With DFT-HSE06, we obtain for the cubic magnesium germanide (110) surface (t_film = 13.5 Å) a calculated electronic band gap of 0.8 eV. Experimentally, bulk Mg2Ge (antifluorite, Fm-3m) has a band gap of 0.54 eV (298 K, indirect).